compound	space group	method	remark	highest phonon wavenumber at q = 0 (without LO–TO splitting) [cm^-1]
Mg$_{2}$Ga$_{2}$(CN$_{2}$)$_{5}$	C2/m, No. 12	r2SCANh	without LO-TO splitting	2155